Computed values

With rMS-RPBEl, we obtain for a phosphorus-on-sulfur substitution in rhombohedral RbEuS2 in R-3m, no. 166 (on 1 of 14 sublattice sites) (remark: doubtful: it includes the strain energy of another functional's geometry) a ΔE_sub of 2.5 eV. With DFT-r2SCAN, we obtain for Cu substituting for Cd in MgCdHg2Se4 in I-42m (1 in 4) a ΔE_sub of 1.7 eV. Calculations on a sodium-on-strontium substitution in orthorhombic SrAg2S2 in Fddd, no. 70 (on 1 of 6 sublattice sites) with DFT-HSE06 (remark: doubtful: it includes the strain energy of another functional's geometry) yield a ΔE_sub of 3.9 eV. Calculations on a tantalum-on-titanium substitution in tetragonal TiCoPtAl in I-4m2, no. 119 (on 1 of 8 sublattice sites) with r2SCAN+SOC (remark: doubtful: it includes the strain energy of another functional's geometry) yield a ΔE_sub of 1.1 eV. With DFT-PBEsol, we obtain for a cadmium-on-palladium substitution (site 1 of 2) in orthorhombic YPd4Au3 in Pmma, no. 51 (on 1 of 16 sublattice sites) a ΔE_sub of 0.1 eV. Calculations on a chlorine-on-oxygen substitution (site 1 of 2) in rhombohedral Zr4O in R-3, no. 148 (on 1 of 6 sublattice sites) with vdW-DF2 yield a ΔE_sub of 5.0 eV. With SevenNet-l3i5 (machine-learned potential), we obtain for Cd substituting for In (12-fold site) in LaAuIn5 in P4/mmm (1 in 20) a ΔE_sub of 0.1 eV. Calculations on a nickel-on-aluminum substitution in orthorhombic YPd5Al2 in Fmmm, no. 69 (on 1 of 8 sublattice sites) with DFT-HSE06 yield a ΔE_sub of 2.4 eV. Calculations on a lead-on-magnesium substitution in pyrite-type MgO2 (on 1 of 16 sublattice sites) with revTPSS (remark: doubtful: it includes the strain energy of another functional's geometry) yield a ΔE_sub of 5.1 eV. Calculations on Au substituting for Ag (site 2 of 3) in Ca4MgAg3 in P4/mmm (1 in 12) with r2SCAN+D3(BJ) yield a ΔE_sub of -1.1 eV. Calculations on a lithium-on-copper substitution in cubic GdAgCu4 in F-43m, no. 216 (on 1 of 16 sublattice sites) with DFT-PBEsol yield a ΔE_sub of 0.2 eV. Calculations on an antimony-on-tellurium substitution in monoclinic ordered KTe0.5S1.5 in P21/c, no. 14 (on 1 of 4 sublattice sites) with GAM yield a ΔE_sub of 0.1 eV. With DFT-HSE06, we obtain for a scandium-on-yttrium substitution in hexagonal Mg3Y3CuZnAl in P-6, no. 174 (on 1 of 9 sublattice sites) (remark: doubtful: it includes the strain energy of another functional's geometry) a ΔE_sub of 0.3 eV. Calculations on a sodium-on-zinc substitution in B4 ZnO (on 1 of 18 sublattice sites) with MACE-MPA-0 (machine-learned potential) yield a ΔE_sub of 0.4 eV. With rVV10, we obtain for a zinc-on-indium substitution (site 2 of 6) in trigonal In6Se5S in P3m1, no. 156 (on 1 of 18 sublattice sites) a ΔE_sub of 0.5 eV. With r2SCAN+D3(BJ), we obtain for a germanium-on-bismuth substitution (6-fold site) in laitakarite (Bi4Se3) in R-3m, no. 166 (on 1 of 16 sublattice sites) a ΔE_sub of 0.5 eV. Calculations on a lutetium-on-indium substitution (11-fold site) in trigonal Ni2In3 in P-3m1, no. 164 (on 1 of 18 sublattice sites) with optB88-vdW (remark: doubtful: it includes the strain energy of another functional's geometry) yield a ΔE_sub of -0.7 eV. With DFT-PBEsol, we obtain for Ga substituting for Ge (next to 3 In) in Ba3In2Ge4 in C2/m (1 in 12) a ΔE_sub of 0.3 eV. Calculations on a niobium-on-scandium substitution in rhombohedral ScZr3Ru4 in R-3m, no. 166 (on 1 of 4 sublattice sites) with optB88-vdW (remark: doubtful: it includes the strain energy of another functional's geometry) yield a ΔE_sub of 1.0 eV. With DFT-PBEsol, we obtain for a chromium-on-iron substitution in monoclinic Mn3FeP2 in Pm, no. 6 (on 1 of 4 sublattice sites) (remark: doubtful: it relaxed to a cell whose proportions differ from the given one's by over 8%) a ΔE_sub of 0.7 eV. Calculations on a nitrogen-on-oxygen substitution in orthorhombic YAuOSe in Cmme, no. 67 (on 1 of 8 sublattice sites) with SevenNet-l3i5 (machine-learned potential) yield a ΔE_sub of 4.2 eV. Calculations on a palladium-on-rhodium substitution in tetragonal RhPt2 in I4/mmm, no. 139 (on 1 of 9 sublattice sites) with SevenNet-0 (machine-learned potential) yield a ΔE_sub of -0.1 eV. Calculations on Sb substituting for Se (site 2 of 4) in TiHf2TaSe8 in P2/m (1 in 16) with rVV10 yield a ΔE_sub of 1.5 eV. Calculations on a chlorine-on-sulfur substitution (site 1 of 5) in monoclinic Sn3PtS5Se3 in Pm, no. 6 (on 1 of 10 sublattice sites) with rVV10 yield a ΔE_sub of -0.6 eV.